Crystal	Space group	System	Theory	Remark	Result	experiment
tetragonal Sn₂CSi₅	P4̄2m	-	PBEsol	-	density of electronic states g(E) within roughly 0.2 eV on either side of the Fermi level 0.328 states/eV per atom	-
orthorhombic YLaSi₂	Pmc2₁	-	r²SCAN+SOC	-	density of electronic states g(E) within roughly 0.2 eV on either side of the Fermi level 0.612 states/eV per atom	-
B19 VPt	Pmma	-	rVV10	-	density of electronic states g(E) within roughly 0.2 eV on either side of the Fermi level 1.063 states/eV per atom; ⟨vF⟩ 2.990 10⁵ m/s	-
rhombohedral MnS₂	R3̄m	-	optB88-vdW	-	density of electronic states g(E) within roughly 0.2 eV on either side of the Fermi level 0.310 states/eV per atom; ⟨vF⟩ 1.978 10⁵ m/s; spin polarization near EF -27.21 %; largest atomic spin magnetic moment 2.836 μB	MnS2 (Pa-3): ordered moment 5 μB (for Mn, 4.2 K)
tetragonal YVIr₂Al	I4̄m2	-	AM05	-	density of electronic states g(E) within roughly 0.2 eV on either side of the Fermi level 1.112 states/eV per atom	-
TiSe	P-6m2	-	r²SCAN+rVV10	-	density of electronic states g(E) within roughly 0.2 eV on either side of the Fermi level 0.192 states/eV per atom; ⟨vF⟩ 2.235 10⁵ m/s	-
orthorhombic Al₄NAs₃	Amm2	-	mBEEF	-	density of electronic states g(E) within roughly 0.2 eV on either side of the Fermi level 0.051 states/eV per atom	-
hexagonal HfVCN	P6̄m2	at the lattice parameters of HfNbCN	r2SCAN	doubtful: the average over energy may be far from the value at the Fermi level itself, and can even change the other way	density of electronic states g(E) within roughly 0.2 eV on either side of the Fermi level 0.218 states/eV per atom	-
tetragonal Al₂Y	I4/mmm	-	LDA	-	density of electronic states g(E) within roughly 0.2 eV on either side of the Fermi level 0.687 states/eV per atom; ⟨vF⟩ 5.293 10⁵ m/s	-
tetragonal Nb₂Pd	I4/mcm	under biaxial strain of -2.4% in the (001) plane	r2SCAN	-	density of electronic states g(E) within roughly 0.2 eV on either side of the Fermi level 1.048 states/eV per atom; E(ε) − E(0) 23.30 meV per atom; direction-averaged in-plane stress σip (positive for tension) -9.270 GPa	-
Hf2Zr3In	P4/mmm	-	PBEsol	-	density of electronic states g(E) within roughly 0.2 eV on either side of the Fermi level 1.196 states/eV per atom; modulus of rigidity (Hill average) 42.57 GPa; Hill Young's modulus EH 111.8 GPa; elastic stiffness coefficient c11 169.7 GPa; elastic stiffness coefficient c12 40.78 GPa; elastic stiffness coefficient c13 84.25 GPa	-
TaPd2Ni	P4/mmm	-1.2% biaxial strain in the (001) plane	HSE06	-	density of electronic states g(E) within roughly 0.2 eV on either side of the Fermi level 0.549 states/eV per atom; spin polarization near EF 80.90 %; largest atomic spin magnetic moment 0.449 μB; E(ε) − E(0) 4.427 meV per atom; direction-averaged in-plane stress σip (positive for tension) -4.173 GPa	-
Mo2SiP	P4mm	-	r²SCAN+D3(BJ)-ATM	-	density of electronic states g(E) within roughly 0.2 eV on either side of the Fermi level 0.337 states/eV per atom; ⟨vF⟩ 5.331 10⁵ m/s; unscreened plasma energy averaged over polarisation directions 4.752 eV; ab-plane unscreened plasma frequency 4.678 eV; free-carrier plasma energy in the c direction 4.897 eV; ρ0λ averaged over transport directions 13.19 10⁻¹⁶ Ω m²	-
La3AlO	Pm-3m	-	LAK	-	density of electronic states g(E) within roughly 0.2 eV on either side of the Fermi level 0.585 states/eV per atom	-
orthorhombic TaRh₂	Cmcm	under biaxial strain of -3.6% in the (010) plane	MS-B86bl	-	density of electronic states g(E) within roughly 0.2 eV on either side of the Fermi level 0.669 states/eV per atom; E(ε) − E(0) 52.69 meV per atom; direction-averaged in-plane stress σip (positive for tension) -15.87 GPa	-
La2GeSi	Pmc21	-	r2SCAN	-	density of electronic states g(E) within roughly 0.2 eV on either side of the Fermi level 0.801 states/eV per atom	-